DFT results

HSE06 on r2SCAN geometries gives an O atom (bonded to 1 Ga and 2 Zn; 3.70 Å from the defect) at an O vacancy holding one H (charge -1; as H on metal; the missing O was bonded to 1 In and 2 Ga; nearest metals Ga at 1.6 Å, In at 1.6 Å, Ga at 2.2 Å, In at 3.1 Å and Ga at 3.6 Å) in amorphous InGaZnO₄ cooled from the melt at 3 K/ps (remark: such values missed their lab check; a learned potential made the glass; metals trap two of the electrons, and in HSE06 such forms are almost never as stable as charge +1) a quadrupole coupling C_Q of ¹⁷O of 5.15 MHz.